Calculated properties

Calculations on the (110) chalcopyrite magnesium silicon arsenide surface (I4̄2d) (12.6 Å film) with DFT (PBEsol) yield a mean nearest-neighbour distance of 2.397 Å, a z_max − z_min of the slab's atomic positions of 11.45 Å and a min. internuclear distance of 2.242 Å.

Calculations on the (110) chalcopyrite silver aluminium diselenide surface (4.3 Å film) with DFT (PBE) yield a mean nearest-neighbour distance of 2.410 Å, a z_max − z_min of the slab's atomic positions of 3.368 Å and a min. internuclear distance of 2.363 Å.

Calculations on the (010) monoclinic In₂Ga₃As₅ surface (Cm) (4.1 Å film) with r2SCAN meta-GGA yield a mean nearest-neighbour distance of 2.439 Å, a z_max − z_min of the slab's atomic positions of 2.917 Å and a min. internuclear distance of 2.392 Å.

With DFT (PBEsol), we obtain for the (112̄0) CuPt-ordered InGaSb₂ surface (R3m) (4.5 Å film) a mean nearest-neighbour distance of 2.656 Å, a z_max − z_min of the slab's atomic positions of 3.030 Å and a min. internuclear distance of 2.606 Å.

Calculations on the (11-20) surface of HfNbN2 (P-6m2) (9.1 Å film) with DFT (PBE) yield a mean nearest-neighbour distance of 2.145 Å, a z_max − z_min of the slab's atomic positions of 7.623 Å and a min. internuclear distance of 2.029 Å.

With r2SCAN meta-GGA, we obtain for the (001) surface plane of orthorhombic indium monoiodide (InI) (Cmcm) (9.3 Å film) a mean nearest-neighbour distance of 3.178 Å, a z_max − z_min of the slab's atomic positions of 7.312 Å and a min. internuclear distance of 3.125 Å.

Calculations on the (100) tetragonal In₅P₂As₂Sb surface (I4̄m2) (6.5 Å film) with DFT (PBEsol) yield a mean nearest-neighbour distance of 2.602 Å, a z_max − z_min of the slab's atomic positions of 5.194 Å and a min. internuclear distance of 2.542 Å.

Calculations on the (100) surface of Al2Cu (C2/m) (20.1 Å film) with DFT (PBE) yield a mean nearest-neighbour distance of 2.642 Å, a z_max − z_min of the slab's atomic positions of 18.18 Å and a min. internuclear distance of 2.629 Å.